First-principles data

Crystal & Symmetry & System & Theory & Remark & Result \\
\hline
NaLi$_2$N$_3$O$_6$ & Imm2 & - & PBE & - & highest Gamma-point phonon wavenumber of the calculated cell 1325 cm^-1 \\
ScCdGaC2 & P-4m2 & - & PBE & - & highest Gamma-point phonon wavenumber of the calculated cell 556.6 cm^-1 \\
HfTa$_3$Se$_7$O & Pmm2 & - & MACE-MPA-0 (machine-learned potential) & - & highest Gamma-point phonon wavenumber of the calculated cell 477.4 cm^-1 \\
Sc$_2$AlInN$_4$ & Pmm2 & - & PBEsol & - & highest Gamma-point phonon wavenumber of the calculated cell 659.3 cm^-1 \\
gamma-Si$_3$N$_4$ & Fd-3m & - & PBEsol & - & highest Gamma-point phonon wavenumber of the calculated cell 953.1 cm^-1 \\
zinc blende InAs & - & - & PET-OMat-S+D3(BJ) (machine-learned potential) & - & highest Gamma-point phonon wavenumber of the calculated cell 208.8 cm^-1 \\
PtSe$_2$ & - & two-dimensional (2D) nanosheet & PBEsol & - & highest Gamma-point phonon wavenumber of the calculated cell 230.1 cm^-1 \\
Mg$_2$CdZnTe$_2$O$_2$ & Pm & - & SevenNet-0 (machine-learned potential) & doubtful: it relaxed to a cell whose proportions differ from the given one's by over 8% & highest Gamma-point phonon wavenumber of the calculated cell 531.4 cm^-1 \\
YScO$_3$ & R3c & - & PBE & - & highest Gamma-point phonon wavenumber of the calculated cell 618.3 cm^-1 \\
AlGa$_3$P$_4$ & P-43m & - & PBE & - & highest Gamma-point phonon wavenumber of the calculated cell 417.4 cm^-1; mixing enthalpy with respect to F-43m GaP and F-43m AlP 2.360 meV atom⁻¹ \\
In$_5$GaP$_3$As$_3$ & P31m & - & PBE & - & highest Gamma-point phonon wavenumber of the calculated cell 309.8 cm^-1; mixing enthalpy with respect to P3m1 In$_2$PAs and P3m1 Ga$_2$PAs 12.54 meV atom⁻¹ \\
In2AlGaAs3Sb & Pm & - & r2SCAN & - & highest Gamma-point phonon wavenumber of the calculated cell 337.5 cm^-1; mixing enthalpy with respect to Amm2 In$_2$Ga$_2$As$_3$Sb and Amm2 In$_2$Al$_2$As$_3$Sb 0.556 meV atom⁻¹ \\
K$_2$Se$_3$ & Cmc2$_1$ & - & PBEsol & - & highest Gamma-point phonon wavenumber of the calculated cell 234.7 cm^-1 \\
Mg$_6$Sb$_3$As & Cm & - & PET-MAD-S 1.6 (machine-learned potential) & - & highest Gamma-point phonon wavenumber of the calculated cell 314.2 cm^-1 \\
BaCaHfSnO$_6$ & I-4 & - & PBE & - & highest Gamma-point phonon wavenumber of the calculated cell 742.4 cm^-1 \\
Cd$_4$TeSe$_3$ & P-43m & - & PBE & - & highest Gamma-point phonon wavenumber of the calculated cell 164.2 cm^-1; mixing enthalpy with respect to F-43m CdTe and F-43m CdSe 10.39 meV atom⁻¹ \\
LuAlO$_3$ & R3c & - & SevenNet-0 (machine-learned potential) & - & highest Gamma-point phonon wavenumber of the calculated cell 723.8 cm^-1 \\
Hf$_2$GeSi$_3$N$_8$ & Cm & - & PET-MAD-S 1.6 (machine-learned potential) & - & highest Gamma-point phonon wavenumber of the calculated cell 958.2 cm^-1 \\
Al$_4$B$_4$N$_4$As$_3$P & P-6m2 & - & MACE-MPA-0+D3(BJ) (machine-learned potential) & doubtful: it relaxed to a cell whose proportions differ from the given one's by over 8% & highest Gamma-point phonon wavenumber of the calculated cell 802.3 cm^-1; mixing enthalpy with respect to P-6m2 AlBNAs and P-6m2 AlBNP 0.618 meV atom⁻¹ \\
CdHg$_3$Sb$_4$S$_8$Cl$_4$ & Pm & - & PET-OMat-S+D3(BJ) (machine-learned potential) & - & highest Gamma-point phonon wavenumber of the calculated cell 339.2 cm^-1; mixing enthalpy with respect to Pnma CdSbS$_2$Cl and Pnma HgSbS$_2$Cl 1.730 meV atom⁻¹ \\
GeSn$_2$N$_4$ & Pm & - & SevenNet-l3i5+D3(BJ) (machine-learned potential) & - & highest Gamma-point phonon wavenumber of the calculated cell 805.8 cm^-1 \\
SnGeSb$_2$TeSe$_4$ & Cm & - & MACE-MPA-0 (machine-learned potential) & - & highest Gamma-point phonon wavenumber of the calculated cell 177.3 cm^-1 \\
Ag2InGaSe4 & I-4 & - & SevenNet-0 (machine-learned potential) & - & highest Gamma-point phonon wavenumber of the calculated cell 208.6 cm^-1; mixing enthalpy with respect to I-42d AgGaSe$_2$ and I-42d AgInSe$_2$ 1.152 meV atom⁻¹ \\
geikielite (MgTiO3) & R-3 & - & MACE-MPA-0 (machine-learned potential) & - & highest Gamma-point phonon wavenumber of the calculated cell 698.1 cm^-1 \\
Pb$_4$TeS$_3$ & Pm-3m & - & PET-MAD-S 1.6 (machine-learned potential) & - & highest Gamma-point phonon wavenumber of the calculated cell 109.9 cm^-1 \\
Be$_4$Se$_3$S & P-43m & - & BLYP & - & highest Gamma-point phonon wavenumber of the calculated cell 593.6 cm^-1; mixing enthalpy with respect to F-43m BeSe and F-43m BeS 12.69 meV atom⁻¹ \\
Y$_3$InGa$_2$N$_6$ & Cm & - & PET-OMat-S (machine-learned potential) & - & highest Gamma-point phonon wavenumber of the calculated cell 586.2 cm^-1 \\
Y2In2Sc4Al3GaN12 & C2 & - & MACE-MPA-0 (machine-learned potential) & - & highest Gamma-point phonon wavenumber of the calculated cell 613.6 cm^-1; mixing enthalpy with respect to C2 YInSc$_2$Al$_2$N$_6$ and C2 YInSc$_2$Ga$_2$N$_6$ -3.219 meV atom⁻¹ \\
TiSiCO$_6$ & P2 & - & PBEsol & - & highest Gamma-point phonon wavenumber of the calculated cell 1197 cm^-1 \\
Ca2TiMnO6 & P4/mmm & - & PBEsol & - & highest Gamma-point phonon wavenumber of the calculated cell 843.0 cm^-1; maximum atom-resolved spin moment 2.557 Bohr magnetons \\
ScAlInGaO$_6$ & R3 & - & r2SCAN & - & highest Gamma-point phonon wavenumber of the calculated cell 690.0 cm^-1; mixing enthalpy with respect to R3 Sc$_2$InGaO$_6$ and R3 Al$_2$InGaO$_6$ -1.471 meV atom⁻¹ \\
MgAl & Pmma & - & MACE-MPA-0 (machine-learned potential) & - & highest Gamma-point phonon wavenumber of the calculated cell 267.1 cm^-1; mixing energy relative to Mg and Al in the P63/mmc structure 2.513 meV atom⁻¹ \\